compound & system & method & remark & result \\
\hline
Ga-doped InP (F-43m, 3.1×10²⁰ cm⁻³, 1.56% of In sites substituted) & without spin-orbit coupling, r2SCAN+rVV10 cell size and shape kept as before doping, periodically spaced neutral dopants & TASK on r²SCAN geometries & not checked against measurements & conduction electron group velocity as a fraction of the undoped band's at the filling level for one electron per dopant atom, corrected for folding by the dopant superlattice 1.01; conduction-band spectral weight after unfolding, at the energy one electron per impurity atom would reach 98 %; projection of the conduction band onto Ga atoms at the Fermi energy for one electron per dopant atom 2.0 %; projected weight of the undoped conduction band on the atom to be replaced, at the level one electron per dopant would reach 0.8 % \\
α-Ga₂O₃ (R-3c) with a 6.25% Zr fraction on the Ga sublattice (2.6×10²¹ cm⁻³) & neutral dopants arranged periodically, fixed undoped r2SCAN cell, without spin-orbit interaction & HSE06 on r²SCAN geometries & not checked against measurements & band velocity at the Fermi surface normalized to the undoped band's (corrected for the dopant array's band folding) 0.83; Fermi-surface spectral weight of the unfolded band 71 %; contribution of zirconium orbitals to the band on the Fermi surface (FS) 15 %; fraction of the band on the replaced host atom prior to doping, at the Fermi surface 3.2 % \\
diamond (Fd-3m) with Sn on 3.12% of the C sites (5.5×10²¹ cm⁻³) & periodic array of neutral dopants, at the undoped r2SCAN lattice, no spin-orbit coupling & HSE06 on r²SCAN geometries & not checked against measurements & conduction electron group velocity as a fraction of the undoped band's at the filling level for one electron per dopant atom, corrected for folding by the dopant superlattice 0.92; conduction-band spectral weight after unfolding, at the energy one electron per impurity atom would reach 79 %; projection of the conduction band onto Sn atoms at the Fermi energy for one electron per dopant atom 9.0 %; projected weight of the undoped conduction band on the atom to be replaced, at the level one electron per dopant would reach 3.1 % \\
4H-SiC (P63mc) doped with magnesium to 1.3×10²¹ cm⁻³ (2.78% of the carbon sites) & periodic array of neutral dopants, site beside 4 Si (quasi-cubic), at the undoped r2SCAN lattice, site symmetry 1, no spin-orbit coupling & TASK on r²SCAN geometries & not checked against measurements; another form is close in energy, and other methods may prefer it & band velocity relative to the undoped band's, corrected for the dopant array's band folding, valence band, at the level one hole per dopant would reach 0.93; retained unfolding weight (valence band, at the level for 1 hole per dopant) 84 %; Mg share of the valence band at the Fermi level for one hole per dopant 0.2 %; percentage of valence-band character on the replaced atom in the pristine host at the Fermi energy set by one hole per dopant 2.0 % \\
ZnSe (F-43m) with Br on 6.25% of the Se sites (1.4×10²¹ cm⁻³) & periodic array of neutral dopants, at the undoped r2SCAN lattice, no spin-orbit coupling & r²SCAN & not checked against measurements & band velocity at the Fermi surface normalized to the undoped band's (corrected for the dopant array's band folding) 0.99; Fermi-surface spectral weight of the unfolded band 96 %; contribution of bromine orbitals to the band on the Fermi surface (FS) 3.3 %; fraction of the band on the replaced host atom prior to doping, at the Fermi surface 2.7 % \\
heavily arsenic-doped β-Ga₂O₃ (C2/m) with dopants occupying 4.17% of the gallium sites (1.6×10²¹ atoms/cm³) & uncharged dopants in a regular array, each next to 6 oxygen atoms, r2SCAN lattice as before doping, mirror-only site symmetry, SOC ignored & HSE06 on r²SCAN geometries & not checked against measurements; another form is close in energy, and other methods may prefer it & conduction electron group velocity as a fraction of the undoped band's at the filling level for one electron per dopant atom, corrected for folding by the dopant superlattice 0.95; conduction-band spectral weight after unfolding, at the energy one electron per impurity atom would reach 89 %; projection of the conduction band onto As atoms at the Fermi energy for one electron per dopant atom 1.9 %; projected weight of the undoped conduction band on the atom to be replaced, at the level one electron per dopant would reach 2.1 % \\
Pb-doped Si₃Ge (P-4m2, 1.5×10²¹ cm⁻³, 12.5% of Ge sites substituted) & ordered alloy supercell, periodic charge-neutral doping, pristine r2SCAN lattice constants, SOC not included & r²SCAN & not checked against measurements & conduction electron group velocity as a fraction of the undoped band's at the filling level for one electron per dopant atom, corrected for folding by the dopant superlattice 1.02; conduction-band spectral weight after unfolding, at the energy one electron per impurity atom would reach 97 %; projection of the conduction band onto Pb atoms at the Fermi energy for one electron per dopant atom 5.5 %; projected weight of the undoped conduction band on the atom to be replaced, at the level one electron per dopant would reach 4.4 % \\
Zn2SnO4 (P4122) with Mo on 6.25% of the Zn sites (1.5×10²¹ cm⁻³) & periodic array of neutral dopants, site beside 6 O, at the undoped r2SCAN lattice, no spin-orbit coupling & r²SCAN & not checked against measurements & band velocity at the Fermi surface normalized to the undoped band's (corrected for the dopant array's band folding) 0.96; Fermi-surface spectral weight of the unfolded band 97 %; contribution of molybdenum orbitals to the band on the Fermi surface (FS) 2.3 %; fraction of the band on the replaced host atom prior to doping, at the Fermi surface 1.1 % \\
γ-polytype InSe (R3m) where Cl occupies 3.12% of the Se sites, dopant density 5.3 × 10²⁰ cm⁻³ & bulk layered crystal, charge-neutral dopants in a periodic supercell, site adjacent to 3 In (upper half of its layer in z), lattice of the undoped host from r2SCAN+rVV10, spin-orbit omitted & r²SCAN on r²SCAN+rVV10 geometries & not checked against measurements & band velocity at the Fermi surface normalized to the undoped band's (corrected for the dopant array's band folding) 0.94; Fermi-surface spectral weight of the unfolded band 95 %; contribution of chlorine orbitals to the band on the Fermi surface (FS) 2.8 %; fraction of the band on the replaced host atom prior to doping, at the Fermi surface 1.1 % \\
BP (F-43m) with 6.25% of the P atoms replaced by Si (2.7×10²¹ cm⁻³) & neutral dopants arranged periodically, fixed undoped r2SCAN cell, without spin-orbit interaction & TASK on r²SCAN geometries & not checked against measurements & band velocity at the Fermi surface normalized to the undoped band's (corrected for the dopant array's band folding) 0.97; Fermi-surface spectral weight of the unfolded band 83 %; contribution of silicon orbitals to the band on the Fermi surface (FS) 7.0 %; fraction of the band on the replaced host atom prior to doping, at the Fermi surface 3.7 % \\
AlSb (F-43m) with Ge on 3.12% of the Sb sites (5.4×10²⁰ cm⁻³) & periodic array of neutral dopants, at the undoped r2SCAN+rVV10 lattice, no spin-orbit coupling & TASK on r²SCAN geometries & not checked against measurements & band velocity at the Fermi surface normalized to the undoped band's (corrected for the dopant array's band folding) 0.99; Fermi-surface spectral weight of the unfolded band 97 %; contribution of germanium orbitals to the band on the Fermi surface (FS) 4.5 %; fraction of the band on the replaced host atom prior to doping, at the Fermi surface 2.7 % \\
4H-SiC (P63mc) with Mg on 1.56% of the Si sites (7.6×10²⁰ cm⁻³) & periodic array of neutral dopants, site beside 4 C (quasi-cubic), at the undoped r2SCAN lattice, site symmetry 3m, no spin-orbit coupling & LAK on r²SCAN geometries & not checked against measurements; another form is close in energy, and other methods may prefer it & band velocity relative to the undoped band's, corrected for the dopant array's band folding, valence band, at the level one hole per dopant would reach 0.87; retained unfolding weight (valence band, at the level for 1 hole per dopant) 70 %; Mg share of the valence band at the Fermi level for one hole per dopant 1.0 %; percentage of valence-band character on the replaced atom in the pristine host at the Fermi energy set by one hole per dopant 0.4 % \\
BP (F-43m) with 6.25% of the P atoms replaced by Te (2.7×10²¹ cm⁻³) & neutral dopants arranged periodically, fixed undoped r2SCAN cell, without spin-orbit interaction & TASK on r²SCAN geometries & not checked against measurements & band velocity at the Fermi surface normalized to the undoped band's (corrected for the dopant array's band folding) 1; Fermi-surface spectral weight of the unfolded band 98 %; contribution of tellurium orbitals to the band on the Fermi surface (FS) 7.9 %; fraction of the band on the replaced host atom prior to doping, at the Fermi surface 3.9 % \\
2H-MoTe2 (P63/mmc) with Ta on 2% of the Mo sites (2.6×10²⁰ cm⁻³) & bulk layered crystal, periodic array of neutral dopants, at the undoped r2SCAN+rVV10 lattice, no spin-orbit coupling & LAK on r²SCAN+rVV10 geometries & not checked against measurements & band velocity at the Fermi surface normalized to the undoped band's (corrected for the dopant array's band folding) 0.94; Fermi-surface spectral weight of the unfolded band 73 %; contribution of tantalum orbitals to the band on the Fermi surface (FS) 3.8 %; fraction of the band on the replaced host atom prior to doping, at the Fermi surface 1.4 % \\
GaSb (F-43m) with 6.25% of the Ga atoms replaced by Cd (1.1×10²¹ cm⁻³) & without spin-orbit coupling, r2SCAN+rVV10 cell size and shape kept as before doping, periodically spaced neutral dopants & LAK on r²SCAN geometries & not checked against measurements & band velocity at the Fermi surface normalized to the undoped band's (corrected for the dopant array's band folding) 0.98; Fermi-surface spectral weight of the unfolded band 82 %; contribution of cadmium orbitals to the band on the Fermi surface (FS) 4.1 %; fraction of the band on the replaced host atom prior to doping, at the Fermi surface 1.5 % \\
Si3Ge (P-4m2) with Tl on 2.08% of the Si sites (7.5×10²⁰ cm⁻³) & ordered alloy, periodic array of neutral dopants, site beside 2 Si and 2 Ge, at the undoped r2SCAN lattice, site symmetry mm2, no spin-orbit coupling & HSE06 on r²SCAN geometries & not checked against measurements; another form is close in energy, and other methods may prefer it; the band is ill-defined at some k-points; the mass is rough, as the band is strongly mixed & band velocity at the Fermi surface normalized to the undoped band's (corrected for the dopant array's band folding) 0.97 \\